First-principles data

ZrFe3O8 (space group No. 71) by DFT (r2SCAN) -> total magnetic moment per atom 0.00 μB per atom
Hf3Dy5N8 (space group No. 166) by DFT (r2SCAN) (remark: 4f moments left out) -> total magnetic moment per atom 0.00 μB per atom